DFT results

We ran PBE0 on a neutral Cl-site vacancy in rock-salt lithium chloride in Fm-3m (54-atom cell) and found that its calculated widest gap near the Fermi level is 4.539 eV, its calculated gap between filled and empty levels is 2.158 eV, its net spin moment of the cell is 1 μB and its largest spin moment on one atom is 0.008 μB. Experimentally, undoped LiCl (rock salt, Fm-3m) has a band gap of 9.4 eV (mostly low-temperature values). We ran DFT (PBE) on a sheet of MgFeClI3 and found that its largest spin moment on one atom is 3.423 μB. We ran DFT (PBE) on In substituting for Ti in Mn2TiSnO6 in R3 (1 in 4) and found that its net spin moment of the cell is 1 μB and its largest spin moment on one atom is 4.038 μB. When InScN2 in Pmmn is calculated with DFT-LDA, the mean electronic relative permittivity is 9.125 and the long-wavelength refractive index (mean over directions) is 3.021. When SnGe3Si8 in P1 is calculated with DFT (PBEsol), the mean distance from Sn to its 4 nearest neighbours is 2.566 Å. We ran DFT (PBE) on L12-ordered AgAu3 and found that its volume is 17.8 Å³/atom. When P substituting for Se in Sn3S5Se in P3m1 (1 in 4) is calculated with PBE+D3(BJ), the lattice constant a is 3.672 Å, the lattice constant c is 17.75 Å, the mean distance from the doped site to its 3 nearest neighbours is 2.619 Å and the change in volume per atom is -0.531 %. When NbW(100) in Cmmm (11.2 Å film) is calculated with PW91 (remark: doubtful: it includes the strain energy of another functional's geometry), the surface energy is 3.29 J/m2.